DFT results

Crystal & Space group & System & Method & Result \\
\hline
C$_{4}$ScTi$_{3}$ & Cmmm & (010)-plane biaxial strain: -1.5% & DFT-PBEsol & a 6.093 angstrom; unit cell dimension b 8.795 angstrom; c 3.037 angstrom; theoretical density 4.827 g cm⁻³; average nearest-neighbor distance 2.139 angstrom; shortest Sc nearest-neighbour distance 2.202 angstrom \\
GeBiSbTe4 & R3m & - & rev-vdW-DF2 & D(E) averaged from about 0.2 eV below to about 0.2 eV above E$_{F}$ 0.174 states/eV per atom \\